We ran r2SCAN+rVV10 on a (201)-oriented surface of brannerite-type zinc metavanadate (C2/m) and found that its surface energy σ is 0.70 J/m².
We ran r²SCAN on the (201) surface of Pr2MgNi2 (P4/mbm) (no spin) and found that its surface energy σ is 1.00 J/m².
When a (001)-oriented surface of CsScRh₅As₂ (P4/mmm) is calculated with GGA-PBE, the surface energy σ is 0.23 J/m².
When a (331)-oriented surface of cubic yttrium oxyfluoride (F4̄3m) is calculated with r²SCAN, the surface energy σ is 1.06 J/m².
We ran r2SCAN+rVV10 on a (0001)-oriented surface of AuPbSn (P6₃mc) and found that its surface energy σ is 0.37 J/m².
We ran r²SCAN on a (100)-oriented surface of Sc₃SnN (Pm3̄m) and found that its surface energy σ is 1.19 J/m².
We ran r2SCAN+rVV10 on a (001)-oriented surface of BaIr₂Ge₂ (I4/mmm) (another cut) and found that its surface energy σ is 1.14 J/m².
When a (110)-oriented surface of ScMo₃ (Pm3̄n) is calculated with r²SCAN, the surface energy σ is 2.18 J/m².